We ran BLYP on L21 Co$_{2}$TiAl and found that its volume is 12.8 Å³/atom.